Computed values

At the r²SCAN level, the (101) surface of Tl2WBr6 (space group I4/m) (11.7 Å film) shows a mean density of states in a window of roughly ±0.2 eV centred on EF of 1.247 states/eV per atom. According to OFR2, YNbSi (space group P4/nmm) has a mean density of states in a window of roughly ±0.2 eV centred on EF of 1.038 states/eV per atom. At the optPBE-vdW level, the (10-10) face of Zr6SiSb2 (space group P-62m) (6.5 Å thin film) shows a mean density of states in a window of roughly ±0.2 eV centred on EF of 1.113 states/eV per atom. According to GGA-PBEsol, the (1 0 0) face of CaSc2Zn9 (space group C2/m) (8.5 Å thin film) has a mean density of states in a window of roughly ±0.2 eV centred on EF of 0.677 states/eV per atom. At the GGA-PBEsol level, the (0 0 1) face of AuSn2 (space group C2/c) (4.3 Å thin film) shows a mean density of states in a window of roughly ±0.2 eV centred on EF of 0.432 states/eV per atom. According to GGA-PBEsol, AgSn4 (space group P4/nbm) (remark: doubtful) has a mean density of states in a window of roughly ±0.2 eV centred on EF of 0.432 states/eV per atom. According to HISS, a (100) slab of Cu5Zn2Al (thickness ≈ 7 Å, indexed as {110} in the underlying tetragonal cell, In substituted for the outermost Al) (remark: doubtful) has a mean density of states in a window of roughly ±0.2 eV centred on EF of 0.280 states/eV per atom. According to GGA-PBEsol, the (1 0 0) face of Sr2Cu3O5 (space group Cmmm) (7.8 Å thin film) has a mean density of states in a window of roughly ±0.2 eV centred on EF of 0.768 states/eV per atom.